r2SCAN run on InGaZnO4 (amorphous), O atom (bonded to 3 In; 3.03 Å from the defect) at an O vacancy holding one H (charge +1; as H on metal; the missing O was bonded to 2 Ga and 1 Zn; nearest metals Ga at 1.8 Å, Zn at 2.0 Å, Ga at 2.8 Å, In at 2.9 Å and In at 3.4 Å) (remark: not checked against measurements; a learned potential made the glass; includes a lasting rearrangement of the glass; without the cell's charged background, about 0.2 eV higher per unit of positive charge; with the core hole its sign may differ) finished: initial-state O 1s binding-energy shift (relative to its element's mean in the defect-free film) = -0.19 eV, initial-state O 1s binding-energy shift (relative to the same atom without the defect) = -0.09 eV